Computed values

V5Mn4Os (P4/mmm), without spin polarization by r2SCAN meta-GGA -> density 9.17 g/cm^3, atomization energy per atom 4.63 eV atom⁻¹, DOS at the Fermi level 0.412 per eV per atom
Sc3TaN4 (R-3m) by r2SCAN meta-GGA -> density 6.97 g/cm^3, formation energy with respect to competing phases 69 meV/atom, atomization energy per atom 6.86 eV atom⁻¹, DOS at the Fermi level 0.20 per eV per atom
Zr3Ga3C5 (P63/mmc) by r2SCAN meta-GGA -> density 6.53 g/cm^3, formation energy with respect to competing phases 194 meV/atom, atomization energy per atom 6.15 eV atom⁻¹, DOS at the Fermi level 0.09 per eV per atom
CaPdCu (Pnma) by r2SCAN meta-GGA -> density 6.12 g/cm^3, formation energy with respect to competing phases 67 meV/atom, atomization energy per atom 3.78 eV atom⁻¹, DOS at the Fermi level 0.33 per eV per atom
Fe4Pd5 (I4/mmm) by r2SCAN meta-GGA -> density 10.02 g/cm^3, formation energy with respect to competing phases 44 meV/atom, atomization energy per atom 4.44 eV atom⁻¹, DOS at the Fermi level 0.89 per eV per atom
Te3SeO8 (P-1) by r2SCAN+rVV10 -> density 5.60 g/cm^3, formation energy with respect to competing phases -5 meV/atom, atomization energy per atom 3.77 eV atom⁻¹
Pr3GeCl3 (I4132) by r2SCAN+rVV10 -> density 4.95 g/cm^3, formation energy with respect to competing phases -32 meV/atom, DOS at the Fermi level 0.30 per eV per atom
HfTiInN (P-3m1) by r2SCAN+rVV10 -> density 9.56 g/cm^3, formation energy with respect to competing phases 15 meV/atom, atomization energy per atom 5.97 eV atom⁻¹, DOS at the Fermi level 0.40 per eV per atom
Sc4Si2N (Pbam) by r2SCAN meta-GGA -> density 3.28 g/cm^3, formation energy with respect to competing phases 260 meV/atom, atomization energy per atom 5.26 eV atom⁻¹, DOS at the Fermi level 0.58 per eV per atom
Nb24Al8BC16F (P-6m2), without spin polarization by r2SCAN meta-GGA -> density 6.78 g/cm^3, atomization energy per atom 6.84 eV atom⁻¹, DOS at the Fermi level 0.253 per eV per atom
Cs2K4Zn2O5 (P42/mnm) by r2SCAN meta-GGA -> density 3.82 g/cm^3, formation energy with respect to competing phases -16 meV/atom, atomization energy per atom 3.10 eV atom⁻¹
schreibersite (triiron phosphide) by r2SCAN meta-GGA -> density 7.25 g/cm^3, formation energy with respect to competing phases -25 meV/atom, atomization energy per atom 4.61 eV atom⁻¹, DOS at the Fermi level 0.49 per eV per atom [expt.: density 7.11 g/cm³ (Fe3P type)]